Computed values

With r2SCAN+D4, we obtain for Bi6MoO9Cl6 (space group C2/m) a formation energy from the elements of -1.6 eV per atom.
Calculations on Li<sub>2</sub>BeSiSe<sub>4</sub> (space group I-4) with r2SCAN, averaged at 300 K, over all directions yield an average effective mass of holes of 0.73 m_e.
Calculations on Cs<sub>3</sub>Sr<sub>2</sub>F<sub>7</sub> (space group I4/mmm) with r2SCAN+rVV10 yield a bulk modulus B of 40 GPa.
Calculations on CoSc<sub>2</sub>SbI<sub>2</sub> (space group P3m1) (spin-paired calculation) with r2SCAN+rVV10 yield a mass density of 5.27 g/cc and a cohesive energy per atom of 4.09 eV per atom.